Computed values

[SevenNet-0 (machine-learned potential)] TiVO3 [R-3], +1% biaxial strain in the (0001) plane (remark: not the ground state): E_strained − E_unstrained = 1.379 meV per atom, mean in-plane stress (negative in compression) = 2.070 GPa